Calculated properties

Task: estimate the r2SCAN+rVV10 result for Zr(NMe2)4 adsorbed on bare Co(0001) (molecular adsorption, coverage 0.68 nm⁻²) (remark: this method missed its lab check).
Answer: energy of adsorption, negative when adsorption is favorable -2.82 eV

Task: estimate the PBEsol (partly with r2SCAN force constants) + T-matrix and Boltzmann transport result for N at an interstitial site (N_i) in diamond cubic Si (defect charge +1, concentration 1e20 cm⁻³, carrier-phonon scattering not included) (remark: the same calculation in r2SCAN missed its lab check on dopants that give free carriers; from a small supercell, whose images affect the defect strongly; rough, as an atom is too loosely held to be harmonic).
Answer: thermal conductivity (lattice part, 200 K) 78.6 W/mK, thermal conductivity (lattice part, 400 K) 44.8 W/mK and thermal conductivity (lattice part, 600 K) 32.1 W/mK

Task: estimate the transition-state theory on HSE06-D3(BJ)//r2SCAN+rVV10 result for the reaction O-H* + SiCl4 → O-SiCl3* + HCl on amorphous Si2N2O surface terminated with 1.7 NH2, 3.4 OH and 3.4 NH groups per nm² (1.18 nm² supercell, gas pressure 10 Pa) (remark: r2SCAN+rVV10 missed its lab check on sticking probabilities; its edge-sharing tetrahedra may be unusually reactive; one patch of a glass that a learned potential made; the slab has a lower form; with estimated vibrations).
Answer: Arrhenius activation energy at 250 °C, relative to the adsorbed state 0.45 eV, decadic logarithm of the rate coefficient in s⁻¹ for reaction out of the adsorbed state at 250 °C 6.8, log10(k_rev/s⁻¹) at 250 °C 6.0 and log10 of the reaction probability per impingement at T = 250 °C -4.6

Q: What does r2SCAN+rVV10 give for NaTaO3 with the perovskite structure ((001) film at -3% biaxial strain, space group Pna21) (remark: not checked against measurements)?
A: The O contribution to the valence band maximum is 0.98, the fraction of Ta character at the bottom of the conduction band is 0.93 and the fraction of O character at the bottom of the conduction band is 0.07.

Q: What does r2SCAN+rVV10 give for Cl2 adsorbed on Ge(100)-(2×1), with one Cl on each dimer atom (coverage 0.78 per nm², reacted: split into 2 × Cl (on Ge), 1 Cl-Cl bond opened) (remark: not checked against measurements; other products may be lower)?
A: The ΔE_ads, reactive, from the gas phase (exothermic < 0) is -1.74 eV.

Q: What does PBEsol ΔSCF on r2SCAN+rVV10 geometries give for a C atom (bonded to 3 H and Si; one of 3 alike) of intact adsorbed SiMe3(OMe) on bare Cu(111) surface (θ = 1.14 nm⁻²) (remark: not checked against measurements; the hole is probably overscreened in this small cell)?
A: The core-level C 1s binding-energy shift (relative to C bonded to 3 H and Si in gaseous SiMe3(OMe), after adding the adsorbate-free surface's work function) is -0.92 eV.

Q: What does ωB97M-V//ωB97X-D3(BJ) give for gaseous Nb(NtBu) (name: (tert-butylimido)niobium)?
A: The ΔE_relax (cation, neutral geometry → cation geometry) is -0.04 eV and the anion energy change on optimisation from the neutral molecule's geometry is -0.02 eV.

Task: estimate the LAK on r2SCAN geometries result for an O atom (bonded to 1 In and 2 Ga at 1.80 to 2.13 Å) in amorphous InGaZnO4 of low density (5.24 g/cm³) (defect-free, quenched sample 1) (remark: such values missed their lab check; a learned potential made the glass).
Answer: C_Q(¹⁷O) 4.27 MHz

Task: estimate the HISS result for an O vacancy with added 2 H near the interface of amorphous Al2O3 on amorphous InGaZnO4 (6.6 Å into the amorphous InGaZnO4 from interface 2) (remark: one site in one model; a lower structure may be missing; the passivant doesn't stay bonded at the defect; a nearby site is lower; a lower state of another sort isn't counted; an unsure charge correction; not checked against measurements).
Answer: binding energy of 2 H relative to free atoms (positive = bound), with the Fermi level at the valence band maximum of amorphous InGaZnO4 11.88 eV and −ΔE for the capture of 2 free H atoms, EF at midgap of a-InGaZnO4 8.33 eV

Task: estimate the RPBE//rev-vdW-DF2 result for SiH4 adsorbed on Ni/Si-terminated NiSi(111) precovered with 0.6 iPr-dad per nm² (1.54 nm² cell, iPr-dad: 1,4-diisopropyl-1,4-diazabutadiene) (remark: the same calculation in rev-vdW-DF2 missed its lab check on clean surfaces; the clean surface's cell may differ in width).
Answer: change in E_ads with respect to the pristine surface (positive = less strongly bound) 0.00 eV

Task: estimate the PBEsol + transition-state theory with r2SCAN vibrations result for AuAl2 (space group Fm-3m) (0.2 at.% excess Au) (remark: the same calculation in r2SCAN missed its lab check on diffusion in compounds; a lower path may exist).
Answer: Ea(Df.u., 300 °C) for net transport of whole formula units, non-tracer 2.13 eV, log10 of the mass-transport (not tracer) diffusion coefficient of whole formula units in cm²/s at 100 °C -30.1, log10 of the mass-transport (not tracer) diffusion coefficient of whole formula units in cm²/s at 300 °C -20.2 and log10 of the mass-transport (not tracer) diffusion coefficient of whole formula units in cm²/s at 400 °C -17.4

Q: What does scalar-relativistic Hartree-Fock give for an isolated Cr⁰–Au⁰ atom pair (collision: head-on, energy: CM frame, electronic state: lowest found) (remark: not checked against measurements)?
A: The minimum internuclear distance at a collision energy of 1000 eV is 0.648 Å and the minimum internuclear distance at a collision energy of 3000 eV is 0.4659 Å.